Calculated properties

When hexagonal Na2InO2F in P6_3/mmc, hexagonal is calculated with r2SCAN, the E_form is -2.22 eV atom⁻¹.

We ran PBEsol on AlTaO4 in P2/c and found that its E_form is -2.99 eV atom⁻¹.

When rhombohedral ZrSnO3 in R-3, rhombohedral is calculated with vdW-DF-cx, the E_form is -2.56 eV atom⁻¹.

We ran PBEsol on trigonal ZrNb3Sn2C2 in P3m1, trigonal and found that its E_form is -0.61 eV atom⁻¹.